formula & system & theory & remark & result \\
\hline
Al on Si's site in a stack of amorphous SiO2 between TaN(001) electrodes with 4.0 more O per nm² & 2.4 Å from the electrode's outer plane at interface 1, at a site bonded to 4 O, 8.0×10¹³ per cm² & DFT (r2SCAN) & one site in one model; the defect moves or rebonds away from this site; includes another atom's leaving its site; not checked against measurements & formation energy at the electrode's Fermi level (against fcc Al and Si) -1.15 eV \\
interstitial N in a stack of amorphous HfO2 between Ti3AlC(001) electrodes & in the electrode's outer plane at interface 1, 7.2×10¹³ per cm² & DFT (PBEsol) & one site in one model; not checked against measurements & formation energy at the metal gate Fermi level, chemical potential from N$_{2}$ molecules -2.96 eV \\